[r2SCAN + transition-state theory with a kT/h prefactor] vacant O site near the boundary between non-crystalline Al2O3 and non-crystalline In3GaZn2O8, 2.1 Å into the amorphous Al2O3 from interface 2, total charge +1, reaction: H in the O vacancy → the vacancy + H on a nearby anion (remark: one path at one site in one model; not checked against measurements): log10 of the zero-point-corrected forward rate per second (at 125 °C) = -25.5, log10 of the zero-point-corrected forward rate per second (at 400 °C) = -9.6